Simulation summary

| formula | symmetry | system | theory | strain component in the direction normal to (0001) [%] |
|---|---|---|---|---|
| NaLiGeTeO6 | R3 | -1% isotropic strain within the (0001) plane | HSE06 | 0.499 |
| ordered Ba0.5Sr0.5RhO3 | P3m1 | +3.6% isotropic strain within the (0001) plane | r2SCAN | -0.400 |
| ordered Na0.25Li0.75AuBr2 | R-3m | +1.2% isotropic strain within the (0001) plane | HSE06 | -0.395 |
| InGa6P3As4 | R3m | +1% isotropic strain within the (0001) plane | r2SCAN | -0.436 |
| TiMnTe4 | P-3m1 | -1.5% biaxial strain in the (0001) plane | rev-vdW-DF2 | 1.728 |
| YScCu2O4 | P-3m1 | -3.6% biaxial strain in the (0001) plane | r2SCAN | 2.171 |
| NbAu2 | P6/mmm | +1% isotropic strain within the (0001) plane | r2SCAN | -0.462 |
| Sb8Se9 | R-3m | -1% isotropic strain within the (0001) plane | r2SCAN+D3(BJ) | 1.380 |